{"formula": "ordered HgSe₀.₂Te₀.₈", "sg": "I4/mmm, no. 139", "xc": "rev-vdW-DF2", "atomic volume [Å³/atom]": 28.3}